DFT results

| crystal | symmetry | theory | result |
|---|---|---|---|
| BaZnSi | P63/mmc, No. 194 | DFT (r2SCAN) | Ba RMS displacement per axis at 298 K 0.104 Å; Zn RMS displacement per axis at 298 K 0.098 Å; Si RMS displacement per axis at 298 K 0.098 Å |
| Li5CrBr8 | Cmmm | r2SCAN+U | Li RMS displacement per axis at 298 K 0.184 Å; Cr RMS displacement per axis at 298 K 0.111 Å; Br RMS displacement per axis at 298 K 0.132 Å |